Calculated properties

- Zr2TiMnS6 (R3), neutral S vacancy (site 2 of 2), 30-atom cell: GGA-PBEsol mean density of states in a window of roughly ±0.4 eV centred on EF 0.566 states/eV per atom, spin polarization around the Fermi energy -18.33 %, total spin moment per cell 10.95 μB, highest spin magnetic moment among all atomic sites 3.645 μB
- CuYBaS3 (Cmcm, orthorhombic), Zn-on-Cu substitution, 1 in 6: r²SCAN a-axis length 4.011 Å, cell length b 13.56 Å, c-axis lattice parameter 10.27 Å, avg. dopant–NN distance (4 neighbors) 2.342 Å, atomic volume change ΔΩ/Ω0 0.517 %